First-principles data

Q: What does r2SCAN+rVV10 give for a regular Si-N bond near the interface of Si₃N₄-covered polar Al₀.₂₅Ga₀.₇₅N faces (1.1 Å into the amorphous Si3N4 from interface 2, the N face, (000-1), of Al0.25Ga0.75N against Si3N4, total charge 0, reaction: Si-N + H2O → Si-OH + H-N) (remark: one path at one site in one model; the bonds that change differ from those named; an end point may not be fully relaxed; may include a change elsewhere in the stack; the path dips below its end; not checked against measurements)?
A: The EFS − E(site⁰) − E(H₂O, gas) is -0.43 eV.